Simulation summary

Within DFT-PBE, Nb4C2PS in P-6m2 (-2.4% biaxial strain in the (0001) plane) is found to have a lattice constant a of 3.223 Å, a lattice constant c of 11.92 Å, a density of 7.099 g/cm³, a mean distance to the nearest neighbour of 2.296 Å, a shortest distance from S to its first shell of neighbours of 2.614 Å and a longest distance from S to its first shell of neighbours of 2.614 Å. LiBiV₄O₁₂ in P1̄ was studied in DFT-r2SCAN, where its lattice constant a equals 5.016 Å, its lattice constant b equals 6.922 Å, its lattice constant c equals 7.100 Å, its density equals 4.758 g/cm³, its mean distance to the nearest neighbour equals 1.780 Å and its shortest distance from Li to its first shell of neighbours equals 2.202 Å. Within DFT-PBE, ordered Mg₀.₂₅Zn₀.₇₅O in R3m is found to have a lattice constant a of 3.272 Å, a lattice constant c of 31.95 Å, a density of 4.785 g/cm³, a mean distance to the nearest neighbour of 1.998 Å, a shortest distance from Mg to its first shell of neighbours of 1.986 Å and a longest distance from Mg to its first shell of neighbours of 1.992 Å. beta-titanium was studied in DFT-PBEsol, where its lattice constant a equals 3.209 Å, its density equals 4.808 g/cm³ and its mean distance to the nearest neighbour equals 2.780 Å. Measurements on it find a = 3.31 Å (β, bcc) and a density of 4.35 g/cm³ (β, bcc, high-temperature phase). Within PBE+D3(BJ), ZrPtSe₄ in P3̄m1 is found to have a lattice constant a of 3.729 Å, a lattice constant c of 11.08 Å, a density of 7.492 g/cm³, a mean distance to the nearest neighbour of 2.602 Å, a shortest distance from Pt to its first shell of neighbours of 2.515 Å and a longest distance from Pt to its first shell of neighbours of 2.515 Å. HfZr2Nb2O10 in R-3m (+2% biaxial strain in the (0001) plane) was studied in DFT-PBE, where its lattice constant a equals 3.648 Å, its lattice constant c equals 42.77 Å, its density equals 7.142 g/cm³, its mean distance to the nearest neighbour equals 2.164 Å, its shortest distance from O to its first shell of neighbours equals 2.126 Å and its longest distance from O to its first shell of neighbours equals 2.587 Å. ordered Mg₀.₃₇₅Zn₀.₆₂₅O in Imm2 (biaxial ε∥ = -0.75%, (010) plane) was studied in DFT-PBE, where its lattice constant a equals 6.539 Å, its lattice constant b equals 7.969 Å, its lattice constant c equals 7.842 Å, its density equals 4.290 g/cm³, its mean distance to the nearest neighbour equals 1.963 Å and its shortest distance from O to its first shell of neighbours equals 1.948 Å. Within rev-vdW-DF2, Ge₂Ga₂Te₅ in P3̄m1 is found to have a lattice constant a of 4.121 Å, a lattice constant c of 16.62 Å, a density of 6.269 g/cm³, a mean distance to the nearest neighbour of 2.841 Å, a shortest distance from Te to its first shell of neighbours of 2.747 Å and a longest distance from Te to its first shell of neighbours of 3.092 Å. Pt₃PdGeSi₃ in Pm (biaxial ε∥ = -1.5%, (010) plane) was studied in DFT-PBE, where its lattice constant a equals 5.614 Å, its lattice constant b equals 3.682 Å, its lattice constant c equals 5.993 Å, its density equals 11.38 g/cm³, its mean distance to the nearest neighbour equals 2.444 Å and its shortest distance from Ge to its first shell of neighbours equals 2.507 Å. SnCO₄ in Cc was studied in DFT-PBE, where its lattice constant a equals 10.06 Å, its lattice constant b equals 8.627 Å, its lattice constant c equals 4.057 Å, its density equals 4.003 g/cm³, its mean distance to the nearest neighbour equals 1.604 Å and its β of the conventional cell equals 113.4 °. Within DFT-PBE, Ta3NbWMo3 in Cmm2 (+0.5% biaxial strain in the (001) plane) is found to have a lattice constant a of 3.251 Å, a lattice constant b of 4.656 Å, a lattice constant c of 17.92 Å, a density of 13.56 g/cm³, a mean distance to the nearest neighbour of 2.764 Å and a shortest distance from Nb to its first shell of neighbours of 2.766 Å. Within PBE+D3(BJ), MoAsBr in R3m (0.5 GPa) is found to have a lattice constant a of 3.254 Å, a lattice constant c of 19.20 Å, a density of 7.094 g/cm³, a mean distance to the nearest neighbour of 2.563 Å, a shortest distance from Br to its first shell of neighbours of 2.586 Å and a longest distance from Br to its first shell of neighbours of 2.586 Å. Within DFT-r2SCAN, HfSnO₄ in P4̄m2 (3 GPa) is found to have a lattice constant a of 3.547 Å, a lattice constant c of 5.280 Å, a density of 9.028 g/cm³, a mean distance to the nearest neighbour of 2.028 Å and a mean distance from the Sn site to its 4 nearest neighbours of 2.034 Å. HfZr₂TiO₈ in P2 (3 GPa) was studied in DFT-PBEsol, where its lattice constant a equals 5.541 Å, its lattice constant b equals 5.551 Å, its lattice constant c equals 5.828 Å, its density equals 5.639 g/cm³, its mean distance to the nearest neighbour equals 1.992 Å and its shortest distance from O to its first shell of neighbours equals 1.943 Å. Within DFT-PBEsol, NiAs-type chromium monoantimonide in P6₃/mmc (15 GPa) is found to have a lattice constant a of 3.784 Å, a lattice constant c of 5.509 Å, a density of 8.448 g/cm³, a mean distance to the nearest neighbour of 2.582 Å, a shortest distance from Sb to its first shell of neighbours of 2.582 Å and a longest distance from Sb to its first shell of neighbours of 2.582 Å. In the lab, CrSb (NiAs type, P63/mmc) at ambient pressure shows a = 4.13, c = 5.45 Å. In the lab, CrSb (hexagonal, P63/mmc) at ambient pressure shows a density of 7.11 g/cm³ (298 K). A sheet of aurous bromide (AuBr) was studied in DFT-PBE, where its lattice constant a equals 6.030 Å and its height between the outermost atoms equals 3.997 Å. Within DFT-r2SCAN, diniobium pentoxide (Nb₂O₅) in I4/mmm (2 GPa) is found to have a lattice constant a of 5.228 Å, a density of 3.396 g/cm³, a mean distance to the nearest neighbour of 1.899 Å and a mean distance from the Nb site to its 5 nearest neighbours of 1.907 Å. In the lab, Nb2O5 (phase not stated) at ambient pressure shows a density of 4.47 g/cm³ (theoretical (fully dense)). Within DFT-r2SCAN, gamma-trilithium vanadate (under uniaxial strain of -3% in the [001] direction) is found to have a lattice constant a of 10.91 Å, a lattice constant b of 6.337 Å, a lattice constant c of 4.896 Å, a density of 2.663 g/cm³, a mean distance to the nearest neighbour of 1.797 Å and a shortest distance from O to its first shell of neighbours of 1.714 Å. Bi₂PbHfO₆ in R3̄ (3 GPa) was studied in DFT-PBEsol, where its lattice constant a equals 6.167 Å, its lattice constant c equals 14.13 Å, its density equals 9.629 g/cm³, its mean distance to the nearest neighbour equals 2.166 Å and its mean distance from the Bi site to its 6 nearest neighbours equals 2.374 Å. Within DFT-PBEsol, a sheet of CoCrCl₆ is found to have a lattice constant a of 5.805 Å, a mean distance to the nearest neighbour of 2.241 Å, a height between the outermost atoms of 2.574 Å, a shortest distance from Cl to its first shell of neighbours of 2.231 Å and a longest distance from Cl to its first shell of neighbours of 2.313 Å. TaNbCN in Amm2 (started as Pm) was studied in DFT-PBEsol, where its lattice constant a equals 4.415 Å, its lattice constant b equals 4.413 Å, its lattice constant c equals 13.23 Å, its density equals 11.59 g/cm³, its mean distance to the nearest neighbour equals 2.191 Å and its shortest distance from Nb to another atom equals 2.184 Å. Within DFT-PBEsol, MgZnSiO₄ in Imma is found to have a lattice constant a of 5.704 Å, a lattice constant b of 5.786 Å, a lattice constant c of 8.112 Å, a density of 4.510 g/cm³, a mean distance to the nearest neighbour of 1.786 Å and a shortest distance from O to its first shell of neighbours of 1.669 Å. InAlGa₃Sb₅ in Pm was studied in DFT-PBEsol, where its lattice constant a equals 7.567 Å, its lattice constant b equals 4.419 Å, its lattice constant c equals 18.10 Å, its density equals 5.316 g/cm³, its mean distance to the nearest neighbour equals 2.665 Å and its β of the conventional cell equals 97.81 °. TaW in Amm2 was studied in DFT-PBE, where its lattice constant a equals 4.627 Å, its lattice constant b equals 3.227 Å, its lattice constant c equals 13.72 Å, its density equals 17.75 g/cm³, its mean distance to the nearest neighbour equals 2.761 Å and its shortest distance from W to another atom equals 2.735 Å. A sheet of Bi₅SbSeTe₈ (uniaxially strained by -0.75% along a shortest lattice vector) was studied in DFT-PBEsol, where its lattice constant a equals 4.265 Å, its lattice constant b equals 22.43 Å, its mean distance to the nearest neighbour equals 3.036 Å, its height between the outermost atoms equals 7.502 Å, its shortest distance from Sb to its first shell of neighbours equals 2.952 Å and its longest distance from Sb to its first shell of neighbours equals 3.150 Å. Within DFT-PBEsol, InNaO in P4/mmm (biaxial ε∥ = -0.5%, (001) plane) is found to have a lattice constant a of 3.330 Å, a lattice constant c of 4.451 Å, a density of 5.175 g/cm³, a mean distance to the nearest neighbour of 2.268 Å, a shortest distance from In to its first shell of neighbours of 2.225 Å and a longest distance from In to its first shell of neighbours of 2.225 Å. Within PBE+U, Li₅FeF₈ in Cmmm is found to have a lattice constant a of 5.825 Å, a lattice constant b of 8.388 Å and a lattice constant c of 5.978 Å. Ni4SiGe3 in Pm (+1% biaxial strain in the (001) plane) was studied in DFT-PBE, where its lattice constant a equals 5.408 Å, its lattice constant b equals 3.477 Å, its lattice constant c equals 5.738 Å, its density equals 7.398 g/cm³, its mean distance to the nearest neighbour equals 2.345 Å and its shortest distance from Ge to its first shell of neighbours equals 2.353 Å. MnSiCO in Cm (biaxial ε∥ = +0.75%, (001) plane) was studied in DFT-PBE, where its lattice constant a equals 5.386 Å, its lattice constant b equals 3.168 Å, its lattice constant c equals 5.363 Å, its density equals 4.029 g/cm³, its mean distance to the nearest neighbour equals 1.861 Å and its shortest distance from O to its first shell of neighbours equals 1.765 Å. Within DFT-PBE, GeSiN₂O in Cm is found to have a lattice constant a of 5.674 Å, a lattice constant b of 9.167 Å, a lattice constant c of 5.034 Å, a density of 3.671 g/cm³, a mean distance to the nearest neighbour of 1.721 Å and a β of the conventional cell of 90.52 °. Within DFT (LDA), TiNbAl₆ in C2/m (biaxial ε∥ = +1%, (100) plane) is found to have a lattice constant a of 9.319 Å, a lattice constant b of 3.824 Å, a lattice constant c of 7.655 Å, a density of 4.044 g/cm³, a mean distance to the nearest neighbour of 2.701 Å and a shortest distance from Ti to its first shell of neighbours of 2.691 Å. PdAuAg₆ in P4/mmm (under uniaxial strain of -3% in the [001] direction) was studied in DFT-r2SCAN, where its lattice constant a equals 4.137 Å, its lattice constant c equals 7.913 Å, its density equals 11.66 g/cm³, its mean distance to the nearest neighbour equals 2.852 Å, its shortest distance from Au to its first shell of neighbours equals 2.883 Å and its longest distance from Au to its first shell of neighbours equals 2.925 Å.